DFT results

near-interface Si dangling bond backed by three O, SiO2 on Si0.75Ge0.25(001) strained to Si, 3.6 Å into the amorphous SiO2 from interface 2, total charge 0, reaction: Si-H + HF → Si-F + H2 by HSE06 + transition-state theory with a kT/h prefactor (remark: one path at one site in one model; the products have a lower arrangement; not checked against measurements) -> zero-point-corrected log10 of the reverse reaction rate in s⁻¹ at 125 °C -20.3, zero-point-corrected log10 of the reverse reaction rate in s⁻¹ at 400 °C -6.5